First-principles data

| Crystal | Space group | Case | Functional | Remark | Result |
|---|---|---|---|---|---|
| Nb<sub>5</sub>N<sub>6</sub> (0001) (P6<sub>3</sub>/mcm) on top of LiO (0001) (P6<sub>3</sub>/mmc) | - | - | r2SCAN+rVV10 | this method failed a lab check: work of separation | work per unit area to separate the interface into two free surfaces 4.51 J/m2 |
| NdPtAl<sub>3</sub> | I4mm | - | GGA-PBEsol | - | V/N 19.5 A^3/atom |
| a-HfO<sub>2</sub> with a NiPt overlayer | - | - | r2SCAN with HSE06 band edges | a learned potential made the glass; doubtful | p-type Schottky barrier 3.05 eV |
| LiI (100) (Fm-3m) on KDyS<sub>2</sub> (10-14) (R-3m) | - | - | r2SCAN+rVV10 with HSE06 band edges | 4f levels left out | band offset VBM(LiI) − VBM(KDyS<sub>2</sub>) -0.184 eV; band offset CBM(LiI) − CBM(KDyS<sub>2</sub>) 1.62 eV |
| Ho<sub>3</sub>Pt<sub>2</sub>Al<sub>4</sub> | P-6 | partner: Mg(0001) | r2SCAN+rVV10 | - | work of adhesion to Mg(0001) (r2SCAN+rVV10) 1.99 J/m2 |
| I41/amd CaCrO4(101) on F-43m GaAs(110) | - | - | r2SCAN+rVV10 with HSE06 band edges | - | band offset VBM(CaCrO<sub>4</sub>) − VBM(GaAs) -3.37 eV; band offset CBM(CaCrO<sub>4</sub>) − CBM(GaAs) -1.12 eV |
| F-43m ZnTe(110) on Fm-3m ZrO2(110) | - | - | r2SCAN+rVV10 | - | work per unit area to separate the interface into two free surfaces 0.750 J/m2; d<sub>min</sub> (film–substrate) 1.86 angstrom; interfacial dipole 1.42 eV |
| Mg (0001) (P6<sub>3</sub>/mmc) on top of LiPb (10-11) (R-3m) | - | - | r2SCAN+rVV10 | - | work per unit area to separate the interface into two free surfaces 1.13 J/m2; d<sub>min</sub> (film–substrate) 2.90 angstrom; Φ(Mg) − Φ(LiPb) -0.160 eV |
| Ni<sub>4</sub>Hg<sub>2</sub>ZnAl<sub>2</sub> | I4/mmm | - | GGA-PBEsol | - | net spin moment 0.00 μ_B/atom |
| Mg (0001) (P6<sub>3</sub>/mmc) on top of KTaO<sub>3</sub> (110) (Pm-3m) | - | - | r2SCAN+rVV10 | this method failed a lab check: work of separation | work per unit area to separate the interface into two free surfaces 1.12 J/m2 |
| monoclinic TaON(100)/rhombohedral BaSnF6(10-10) interface | - | - | r2SCAN+rVV10 with HSE06 band edges | - | band offset VBM(TaON) − VBM(BaSnF<sub>6</sub>) 3.88 eV; band offset CBM(TaON) − CBM(BaSnF<sub>6</sub>) -0.793 eV |
| P-3m1 MgI2(0001) on P21/m HfSe3(001) | - | - | r2SCAN+rVV10 | - | work per unit area to separate the interface into two free surfaces 0.241 J/m2; d<sub>min</sub> (film–substrate) 3.93 angstrom; interfacial dipole -0.0403 eV |
| WSi<sub>2</sub> (001) (I4/mmm) on top of MoSi<sub>2</sub> (001) (I4/mmm) | - | - | r2SCAN+rVV10 | - | work per unit area to separate the interface into two free surfaces 5.73 J/m2; d<sub>min</sub> (film–substrate) 2.61 angstrom; Φ(WSi<sub>2</sub>) − Φ(MoSi<sub>2</sub>) 0.00734 eV |
| ZnS (110) (F-43m) on RuS<sub>2</sub> (100) (Pa-3) | - | - | r2SCAN+rVV10 with HSE06 band edges | - | band offset VBM(ZnS) − VBM(RuS<sub>2</sub>) -0.413 eV; band offset CBM(ZnS) − CBM(RuS<sub>2</sub>) 1.24 eV |
| Pt (110) (Fm-3m) on top of BiVO<sub>4</sub> (11-1) (C2/c) | - | - | r2SCAN+rVV10 | this method failed a lab check: work of separation | work per unit area to separate the interface into two free surfaces 1.25 J/m2 |
| Sc<sub>6</sub>Ni<sub>3</sub>Bi<sub>4</sub> | P-4m2 | - | r2SCAN+rVV10 | - | ΔH<sub>f</sub> -0.61 eV per atom |